the MoSi₆W₂ (100) surface (Fmmm, orthorhombic) (t_film = 6.8 Å) was studied in WC, where its average DOS within approximately ±0.2 eV of the Fermi level equals 0.679 states/eV per atom. Ge₂PdPt (Pmn2₁, orthorhombic) was studied in PW91, where its average DOS within approximately ±0.2 eV of the Fermi level equals 0.255 states/eV per atom. Within DFT-PBEsol, PdNiGe (Pmn21) is found to have an average volume per atom of 13.2 A^3/atom. Within BLYP, the cubic AlN (110) surface (F4̄3m, cubic) (t_film = 12.4 Å) (remark: doubtful: it includes the strain energy of another functional's geometry) is found to have a γ_surf of 2.26 J/m2. the CNbW (112̄0) surface (P3m1, trigonal) (t_film = 6.2 Å) was studied in DFT (LDA), where its average DOS within approximately ±0.2 eV of the Fermi level equals 0.833 states/eV per atom. The (110) surface of theta-Al2O3 (C2/m) (8.6 Å film) was studied in DFT-PBE, where its CBM depth below vacuum equals 3.24 eV. In the lab, Al2O3 (phase not stated) shows an electron affinity of 1 eV. Within SCAN, chlorine-site tellurium (next to 1 Li) in Cl₄Cs₂InLi (P4mm, tetragonal) (on 1 of 16 sublattice sites) is found to have a total spin moment per cell of 1 μ_B and a highest spin moment of any atom of 0.468 μ_B. Within DFT-PBE, the CGa₂S (112̄0) surface (R3m, rhombohedral) (t_film = 7.0 Å) is found to have a CBM depth below vacuum of 4.20 eV. A 2D slab of GeO₂Pb (Pc, monoclinic) (1 layer thick) was studied in DFT (LDA), where its ΔE_f equals -1.27 eV atom⁻¹. Within DFT-PBEsol, a neutral iridium-site vacancy in CuIr (P6̄m2, hexagonal) (Cu-rich environment, 36 atoms per supercell) is found to have a formation enthalpy of 1.98 eV. Within DFT-PBEsol, AsB₃P₂ (I4̄m2, tetragonal) is found to have a CBM effective mass of 0.32 mₑ. Ta3ReS4Te4 (Pm) was studied in PBE+D3(BJ), where its calculated energy band gap equals 0.00 eV. the 3C-CSi (110) surface (H-passivated thin film, t = 10.9 Å) was studied in DFT-PBE, where its CBM depth below vacuum equals 3.26 eV. Within DFT-PBEsol, the SeV (101̄0) surface (P6₃/mmc, hexagonal) (t_film = 6.3 Å) is found to have a γ_surf of 0.67 J/m2. ordered Ga₀.₂₅Sc₀.₂₅In₀.₅N (P1, triclinic) was studied in DFT-PBE, where its average volume per atom equals 14.6 A^3/atom. A neutral Si vacancy (site 2 of 2) in Si3GeO8 (C2) (48-atom cell) was studied in DFT-PBEsol, where its mean outward relaxation of the nearest neighbours around the defect equals -0.135 Å and its largest atomic shift in the host crystal equals 0.631 Å.